First-principles data

1. O_i close to the Si(110)–SiO2 boundary, 0.3 Å deep in the Si from interface 1, bonds to 3 Si at charge +2 vs. 2 Si at charge 0: hybrid DFT (HSE06) (remark: one site in one model; a metastable level; its depth differs with its charge; this method missed its lab check) +2/+1 trap level above the silicon valence band edge 0.15 eV, thermodynamic transition level (+2/+1), energy below the conduction band minimum of Si 0.98 eV, +2/+1 CTL referenced to the VBM of amorphous SiO2 3.68 eV, trap depth below the conduction band of amorphous SiO2, +2/+1 transition 3.79 eV
2. vacant O site near the interface of the HfO2/SiO2 stack on the (110) face of Si, 1.0 Å into the amorphous SiO2 from interface 2, the first interface of SiO2 with HfO2, at a site bonded to 2 Hf + 1 Si: TASK (remark: one site in one model; one charge is only metastable; the same calculation in HSE06 missed its lab check) +1/0 trap level above the silicon valence band edge -0.70 eV
3. O vacancy close to the Si(001)/HfO2 interface, d = 2.7 Å into a-HfO2 from interface #1, Si(001) (upper face)/HfO2, site CN = 3 (to Hf): HISS (remark: one site in one model; one charge is only metastable; a nearby site is lower; a lower state of another sort isn't counted; not converged with the cell's size; a lower structure may be missing; the same calculation in HSE06 missed its lab check) +2/+1 trap level above the silicon valence band edge 1.84 eV, +2/0 trap level above the silicon valence band edge 1.69 eV
4. an N vacancy near the interface of Si4O5N2 on Si(001), 4.1 Å into the amorphous Si4O5N2 from interface 1, at a site bonded to 3 Si: HISS (remark: one site in one model; the defect moves or rebonds away from this site; includes a wider rearrangement of the stack; the same calculation in HSE06 missed its lab check) +1/-1 trap level above the silicon valence band edge 1.12 eV
5. N on Si's site near the interface of Al2O3 on Si(001), depth 3.5 Å in the Si, upper (001) face against Al2O3, interface 1: HISS (remark: one site in one model; the same calculation in HSE06 missed its lab check) 0/-1 trap level above the silicon valence band edge 1.20 eV
6. interstitial hydrogen near the interfaces of a Hf0.5Zr0.5O2/SiO2 bilayer dielectric on Si(001), 4.8 Å into the amorphous Hf0.5Zr0.5O2 from interface 2, the first interface of SiO2 with Hf0.5Zr0.5O2, bonded to 1 O at charge +1, bonded to 1 Hf + 2 Zr at charge -1: hybrid DFT (HSE06) (remark: one site in one model; one charge is only metastable; the H stays a proton, with its electrons on the stack's own atoms; this method missed its lab check) +1/0 trap level above the silicon valence band edge 1.25 eV, thermodynamic transition level (+1/0), energy below the conduction band minimum of Si -0.12 eV, +1/0 CTL referenced to the VBM of amorphous SiO2 4.75 eV, trap depth below the conduction band of amorphous SiO2, +1/0 transition 2.72 eV, +1/0 CTL referenced to the VBM of amorphous Hf0.5Zr0.5O2 4.45 eV, trap depth below the conduction band of amorphous Hf0.5Zr0.5O2, +1/0 transition 0.86 eV
7. threefold-coordinated Si atom bonded to two Si and one O, close to the interface of ZrO2/SiO2 on Si(001), depth 0.6 Å in the Si, upper (001) face against SiO2, interface 1: DFT (r2SCAN) (remark: one site in one model; one charge is only metastable; the same calculation in HSE06 failed its lab check) 0/-1 trap level above the silicon valence band edge 1.07 eV
8. H_i close to the Si(001)–Si3N4 boundary, 0.5 Å into Si from interface 1, 1 N bond(s) at q = +1, 2 Si bond(s) at q = -1: DFT (r2SCAN) (remark: one site in one model; a metastable level in HSE06; the H stays a proton, with its electrons on the stack's own atoms; the same calculation in HSE06 missed its lab check) 0/-1 trap level above the silicon valence band edge 0.48 eV
9. N vacancy close to the Si(001)/Si2N2O interface, 4.6 Å deep in the a-Si2N2O layer measured from interface 2, bonded to 3 Si: DFT (r2SCAN) (remark: one site in one model; a metastable level in HSE06; the same calculation in HSE06 missed its lab check) 0/-1 trap level above the silicon valence band edge 0.61 eV
10. near-interface Si dangling bond with three Si neighbours in Al2O3/SiO2/Si(001), 0.7 Å above the lower Si(001)/SiO2 interface, in the Si, interface 4: TASK (remark: one site in one model; the same calculation in HSE06 failed its lab check) 0/-1 trap level above the silicon valence band edge 0.70 eV